DFT results

At the PET-OMat-S (machine-learned potential) level, PdPt2Co3O6 (C2/m) (-1.2% biaxial strain in the (001) plane) shows an energy relative to the unstrained cell of 3.432 meV/atom and a mean in-plane stress, positive in tension of -4.486 GPa. At the MACE-MPA-0+D3(BJ) (machine-learned potential) level, yttrium scandium nitride (YSc₂N₃) (No. 164) (-2.4% (0001) biaxial strain, out-of-plane dimension fixed) shows an energy relative to the unstrained cell of 21.53 meV/atom and a mean in-plane stress, positive in tension of -12.31 GPa. According to PBE+D3, SnSi₃C₄ (No. 215) (-3.6% strain along the [111] axis, no transverse cell relaxation) has an energy relative to the unstrained cell of 22.44 meV/atom and a uniaxial stress, positive in tension of -17.48 GPa. At the MACE-MPA-0 (machine-learned potential) level, intermetallic CaMnBi₂ (No. 129) (+1.2% equibiaxial strain in (100)) shows an energy relative to the unstrained cell of 1.619 meV/atom and a mean in-plane stress, positive in tension of 0.755 GPa. According to PET-OMAD-S (machine-learned potential), AlGaNAs (No. 156) (-3% equibiaxial strain in (0001)) has an energy relative to the unstrained cell of 15.19 meV/atom and a mean in-plane stress, positive in tension of -5.639 GPa. At the PET-OMat-S (machine-learned potential) level, zirconium tantalum titanium silicide (Zr₂TaTiSi₄) (No. 6) (uniaxial strain ∥ [100]: +2%) shows an energy relative to the unstrained cell of 5.021 meV/atom and a uniaxial stress, positive in tension of 4.808 GPa. At the vdW-DF-C09 level, tetragonal TiBaO₃ (No. 99) (uniaxial strain ∥ [001]: -1%) shows an energy relative to the unstrained cell of 0.562 meV/atom and a uniaxial stress, positive in tension of -1.311 GPa. At the PET-OMat-S (machine-learned potential) level, NdGeSi (No. 74) (-4.5% equibiaxial strain in (001)) (remark: doubtful: it relaxed to a cell whose proportions differ from the given one's by over 8%) shows an energy relative to the unstrained cell of 30.01 meV/atom and a mean in-plane stress, positive in tension of -5.698 GPa. According to GFN1-xTB (tight binding), GaIn₃N₃As (No. 6) (uniaxial strain ∥ [100]: -3.6%) has an energy relative to the unstrained cell of 7.117 meV/atom and a uniaxial stress, positive in tension of -3.527 GPa. According to DFT (PBE), zirconium manganese cobalt selenide (Zr₂MnCoSe₂) (No. 160) (-1% equibiaxial strain in (0001)) has an energy relative to the unstrained cell of 2.310 meV/atom and a mean in-plane stress, positive in tension of -2.198 GPa. According to PBE+D3, Al₄Sb₃As (No. 38) (-0.8% equibiaxial strain in (001)) has an energy relative to the unstrained cell of 0.991 meV/atom and a mean in-plane stress, positive in tension of -0.713 GPa. At the DFT (PBE) level, calcium zinc nitride (Ca₂ZnN₂) (No. 139) (uniaxial strain ∥ [110]: +2.4%) shows an energy relative to the unstrained cell of 3.258 meV/atom and a uniaxial stress, positive in tension of 2.583 GPa. At the DFT (PBEsol) level, Al2PAs (R3m) (-1.5% uniaxial strain along [0001]) shows an energy relative to the unstrained cell of 2.099 meV/atom and a uniaxial stress, positive in tension of -2.032 GPa. At the DFT (PBE) level, potassium sodium magnesium arsenide (KNaMg₂As₂) (No. 99) (-1.5% equibiaxial strain in (100)) shows an energy relative to the unstrained cell of 2.521 meV/atom and a mean in-plane stress, positive in tension of -1.055 GPa. At the DFT (PBEsol) level, ruthenium germanide (RuGe) (No. 221) (uniaxial strain ∥ [001]: +2.4%) shows an energy relative to the unstrained cell of 8.436 meV/atom and a uniaxial stress, positive in tension of 8.378 GPa. At the MACE-MPA-0 (machine-learned potential) level, intermetallic TaNbRu₂Co₂ (No. 44) (uniaxial strain ∥ [010]: -1.5%) shows an energy relative to the unstrained cell of 2.339 meV/atom and a uniaxial stress, positive in tension of -3.496 GPa. At the PET-MAD-S 1.6 (machine-learned potential) level, iridium tungsten oxide (IrWO₅) (No. 38) (uniaxial strain ∥ [010]: +1%) shows an energy relative to the unstrained cell of 1.372 meV/atom and a uniaxial stress, positive in tension of 3.368 GPa. According to MACE-MPA-0 (machine-learned potential), BaSrHf2O6 (Fm-3m) (+0.8% biaxial strain in the (110) plane) has an energy relative to the unstrained cell of 1.836 meV/atom and a mean in-plane stress, positive in tension of 2.487 GPa. According to EAM (force field), intermetallic MoCo₉ (No. 187) (+0.8% equibiaxial strain in (0001)) has an energy relative to the unstrained cell of 1.402 meV/atom and a mean in-plane stress, positive in tension of 2.344 GPa. At the PBE+D3(BJ) level, P-WCu₂S₄ (-1.5% equibiaxial strain in (001)) shows an energy relative to the unstrained cell of 3.933 meV/atom and a mean in-plane stress, positive in tension of -2.059 GPa. At the PET-OMAD-S (machine-learned potential) level, Si₅C₄Ge (No. 8) (+0.8% equibiaxial strain in (001)) shows an energy relative to the unstrained cell of 1.694 meV/atom and a mean in-plane stress, positive in tension of 2.819 GPa. According to DFT (PBE), B2 AgF (+2% (001) biaxial strain, out-of-plane dimension fixed) has an energy relative to the unstrained cell of 4.417 meV/atom and a mean in-plane stress, positive in tension of 2.929 GPa. At the PET-OMAD-S (machine-learned potential) level, indium aluminum oxide (InAlO₃) (No. 194) (+1.5% equibiaxial strain in (0001)) shows an energy relative to the unstrained cell of 4.929 meV/atom and a mean in-plane stress, positive in tension of 4.649 GPa. At the DFT (PBEsol) level, Na₃BrI₂ (No. 164) (+1% equibiaxial strain in (0001)) shows an energy relative to the unstrained cell of 0.533 meV/atom and a mean in-plane stress, positive in tension of 0.285 GPa.